Crystal; Symmetry; System; Method; Result; observed
Heusler ScCu2In; Fm-3m; +2% biaxial strain in the (001) plane, other dimensions held; HSE; calculated band-gap energy 0.00 eV; -
rock-salt ZnO; Fm-3m; uniaxial strain ∥ [111]: -1.5%, transverse dimensions constant; HSE06+BSE; 589 nm refractive index with excitonic contributions included 2.197; unstrained ZnO (P63mc): refractive index = 2.02